First-principles data

- amorphous HfO2 with 6.7 OH per nm², surface O atom (bonded to H and 3 Hf; 2.5 Å below the adsorbate-free surface's top heavy atom) beside intact adsorbed SiMe2Cl2, coverage 0.84 per nm²: r²SCAN on r²SCAN+rVV10 geometries (remark: one small patch, and a learned potential made the glass; at best metastable, as a reacted form is lower; a bond of the surface opens) Bader atomic charge q(O) in the electronic ground state -1.37 e, Bader charge on O in the core-hole state, including the charge of the hole -0.88 e
- α-cristobalite SiO2(101) with 4.9 single silanols per nm², surface O atom (bonded to H and Si, and to Al of the adsorbate; level with the adsorbate-free surface's top heavy atom) beside the adsorbed product of the step O-AlEt2* → O-Al(CH2CH2)* + C2H6 (earlier: AlEt3 monomer binds at O-H and loses Et as C2H6), coverage 0.61 per nm²: r²SCAN on r²SCAN+rVV10 geometries (remark: the product may have lower forms) Bader atomic charge q(O) in the electronic ground state -1.53 e, Bader charge on O in the core-hole state, including the charge of the hole -0.95 e
- monoclinic Ga2O3, mercury-for-gallium substitution (Hg_{Ga}), defect charge -1, Ga site with CN = 6, host d(Ga–O) = 1.94–2.07 Å: r²SCAN average Bader charge of 3 O atoms 2.2 Å from the defect center -1.24 e, net Bader charge of one oxygen atom located 2.3 Å from the centre of the defect -1.27 e, average Bader charge of 2 O atoms 2.4 Å from the defect center -1.28 e, net Bader charge of one oxygen atom located 3.1 Å from the centre of the defect -1.29 e, average Bader charge of 2 Ga atoms 3.1 Å from the defect center 2.00 e, average Bader charge of 2 Ga atoms 3.2 Å from the defect center 1.90 e